Simulation summary

We ran r²SCAN+D3(BJ) on 1T-TiS2 in P-3m1 (+3.38% shear strain between [11-20] and [1-100]) and found that its density of states N(E) averaged over approximately E_F ± 0.2 eV is 0.074 states/eV per atom, its elastic strain energy is 4.267 meV per atom and its shear stress component is 2.095 GPa.

We ran BEEF-vdW on La4CuGa in P4/mmm and found that its density of states N(E) averaged over approximately E_F ± 0.2 eV is 1.442 states/eV per atom.

When TiRuGe in P-6m2 is calculated with DFT (LDA), the density of states N(E) averaged over approximately E_F ± 0.2 eV is 0.920 states/eV per atom, the average electron speed at the Fermi level is 3.447 10⁵ m/s, the direction-averaged ω_p is 4.896 eV, the ħω_p,ab is 4.932 eV, the c-axis Drude plasma frequency is 4.824 eV and the orientation-averaged ρλ product is 8.563 10⁻¹⁶ Ω m².

We ran DFT (LDA) on MoNi2 in Fd-3m and found that its density of states N(E) averaged over approximately E_F ± 0.2 eV is 1.299 states/eV per atom.